formula; case; functional; remark; result
α-cristobalite SiO2(101) with a surface NH2 density of 4.9 nm⁻²; "band of the N-H stretch of NH2 bonded to Hf and Si (the higher in wavenumber of 2 such; one mode per cell) at the reacting site after the step N-H* + HfCl4 → N-HfCl3* + HCl, 1.6 nm² per periodic cell"; DFT-PBEsol; "one of several forms of this termination; the product may have lower forms"; mean length of the stretching bonds 1.027 Å
otherwise hydrogen-terminated Si(110) surface; band of the antisymmetric Ge-H stretch of GeH3 bonded to Si (one mode per cell) at the reacting site before the step GeH3* → GeH* + H2(g) (at two bonded surface atoms (Si-GeH3 and Si-H)), 1.3 nm² per periodic cell; r2SCAN+rVV10; -; "mean length of the stretching bonds 1.533 Å; Cartesian force constant between the bond's two atoms (along the bond) 15.4 eV/Å²"